Calculated properties

[transition-state theory on rev-vdW-DF2//r2SCAN+rVV10 (no better than guessing on published processes)] clean Cu(111) vs. amorphous SiO₂ with 4.1 OH/nm², initial uptake of MoCl5 after the inhibitor butanethiol (100 Pa; a layer with a one-molecule gap in each cell wherever it stays), p_precursor = 10 Pa (remark: this method missed its lab check on sticking probabilities; first steps on ideal surfaces, not a film's selectivity; one patch of a glass that a learned potential made; the limits are for a further step that takes 1 s or no time; the slab has a lower form; this approach missed its lab check on selectivity): lower limit of log10 r_uptake(Cu(111)) − log10 r_uptake(SiO₂) at 250 °C = -3.2, upper limit of log10(R_Cu(111)/R_SiO₂) for uptake at 250 °C = 1.9